Calculated properties

[r2SCAN] Si6Ge5Sn (space group P3m1, trigonal), V_Ge^{0} (site 1 of 5), supercell of 36 atoms: mean outward shift of the defect site's first shell of neighbours = -0.258 Å, largest shift of a host atom = 0.275 Å
[PBE] Pb4NiRh (space group I422, tetragonal): lattice constant a = 6.855 Å, lattice constant c = 5.763 Å, density = 12.15 g/cm³, mean distance to the nearest neighbour = 2.919 Å, mean distance from Ni to its 10 nearest neighbours = 2.926 Å
[PBE] AuLiS (space group Fddd, orthorhombic), Br_S, 1 out of 8: lattice constant a = 9.046 Å, lattice constant b = 9.248 Å, lattice constant c = 11.43 Å, mean distance from the doped site to its 6 nearest neighbours = 2.752 Å, change in volume per atom = 2.574 %
[r2SCAN] PaSO (space group F-43m), N substituting for S, 1 in 8: substitution energy = -3.18 eV